Calculated properties

Compound	System	Functional	Mean length of the stretching bonds [Å]
aminated m-HfO₂(001) (bridging NH₂: 3.8 nm⁻², bridging OH: 3.8 nm⁻²)	band of the O-H stretch of hydrogen-bonded OH bonded to two Hf (3 modes per cell) at the reacting site before the step N-H* + MoO2Cl2 → N-MoO2Cl* + HCl, simulation cell of 1.1 nm²	rev-vdW-DF2	1.011